{"formula": "Ba2SrB2O6", "sg": "C2/m", "case": "neutral Li interstitial, 33-atom cell", "xc": "RS-DDH", "theoretical widest gap in the density of states around E_F [eV]": 4.279, "theoretical E_gap (HOMO-LUMO) [eV]": 1.727, "total magnetic moment per cell [μ_B]": 1, "maximum site-projected spin moment [μ_B]": 0.061}